Calculated properties

Al3As2Sb (space group No. 156) by DFT (PBEsol) (remark: doubtful) → static permittivity 12.4
Pd5In2Cu (space group No. 139) by SevenNet-0 (machine-learned potential) (remark: without LO-TO splitting) → top optical phonon 192 cm-1
HfWN2 (space group No. 187) by PET-OMAD-S (machine-learned potential) → shear modulus (Hill average) 77.70 GPa, Young's modulus (Hill average) 211.6 GPa, elastic constant C11 366.6 GPa, elastic constant C12 255.1 GPa, elastic constant C13 118.1 GPa, elastic constant C33 587.1 GPa
oxygen (O) (space group No. 136) by HSE06+D3(BJ) → calculated band gap 4.22 eV
RbK2F3 (space group No. 71) by HSE06 hybrid DFT → calculated band gap 6.97 eV
SO2 (space group P212121) by r2SCAN+D3(BJ) → lowest optical phonon at the zone centre (negative if imaginary) 53.93 cm⁻¹
Pd5Ge (space group R32) by r2SCAN meta-GGA (remark: without LO-TO splitting) → top optical phonon 221 cm-1
La2B2O4SeS (space group Cm) by r2SCAN meta-GGA → density 3.558 g/cm³, mean distance to the nearest neighbour 1.880 Å, lattice constant a 17.74 Å, lattice constant b 5.798 Å, lattice constant c 4.306 Å, β of the conventional cell 90.05 °
Mg4ZnO5 (space group No. 166), biaxial ε∥ = +0.8%, (0001) plane by r2SCAN meta-GGA → lattice constant a 3.003 Å, lattice constant c 36.33 Å, density 4.259 g/cm³, mean distance to the nearest neighbour 2.109 Å, shortest distance from Mg to its first shell of neighbours 2.097 Å, longest distance from Mg to its first shell of neighbours 2.113 Å
ZnAu2Sn (space group No. 225) by DFT (PBEsol) → density of states within about 0.2 eV of the Fermi level 0.402 states/eV per atom, mean Fermi velocity 11.13 10⁵ m/s, Drude plasma energy (mean over directions) 8.582 eV, resistivity times mean free path, ρλ (mean over directions) 7.790 10⁻¹⁶ Ω m²
InAl7N5AsP2 (space group No. 6) by r2SCAN+D3(BJ) → energy of mixing from InAl7N5P3 and InAl7N5As3 in the Pm structure -4.243 meV/atom
NaLaSSe (space group No. 160) by PET-OMat-S (machine-learned potential) → energy of formation -1.81 eV/atom
Ru3Ni3Ge2Si (space group No. 189) by HISS+SOC → calculated band gap 0.00 eV
Sr2BiI (space group R-3m) by DFT (PBEsol) → energy of formation -1.33 eV/atom
Sc3PTe2 (space group No. 139), lattice parameters set to In3PTe2 values by HSE06 hybrid DFT (remark: without LO-TO splitting) → top optical phonon 401 cm-1
IrCu7 (space group No. 225) by DFT (PBEsol) → bulk modulus 193 GPa